First-principles data

At the r2SCAN meta-GGA level, a (101)-oriented surface of orthorhombic MgSbF5 (Pnma) shows a specific surface energy of 0.31 J m⁻².
According to r2SCAN meta-GGA, a (311)-oriented surface of cubic PbSi26C27 (F-43m) (remark: may be polar) has a specific surface energy of 3.56 J m⁻².
According to r2SCAN meta-GGA, a (123)-oriented surface of orthorhombic Ta-Nb-Ru compound Ta3Nb2Ru (Imma) has a specific surface energy of 2.58 J m⁻².
At the r²SCAN+rVV10 level, a (021)-oriented surface of orthorhombic Ca-Cu-In compound Ca11Cu4In9 (Cmmm) shows a specific surface energy of 0.98 J m⁻².